Compound & Symmetry & Case & Method & Angle between the adjacent O–O and O–P bonds [°] \\
\hline
α-quartz SiO2 & P3221 & P on Si's site next to interstitial O, charge +1, C1 symmetry, atom: the defect's O, with 1 O and 1 P as neighbours & r²SCAN & 102 \\